Simulation summary

optB88-vdW//rev-vdW-DF2 run on reaction MoCp(CO)(NO)* → MoCp(NO)* + CO* on Mo(321) (remark: the same calculation in rev-vdW-DF2 missed its lab check; the barrier may be far too high, as the path may not begin at the reactant's lowest pose; only an estimate, as no saddle converged) finished: activation barrier from the adsorbed reactant = 0.48 eV
optB88-vdW//rev-vdW-DF2 run on H₂* → 2 H* on O-precovered Ru(0001) (7.9 O/nm²), 1.02 nm² cell (remark: the same calculation in rev-vdW-DF2 missed its lab check on clean surfaces' barriers) finished: activation barrier from the adsorbed reactant = 0.20 eV, reverse activation barrier from the separately adsorbed products = 0.20 eV, energy of the transition state relative to the gas-phase reactant = -0.05 eV, energy of the transition state less that on the clean surface, both relative to the gas = 0.34 eV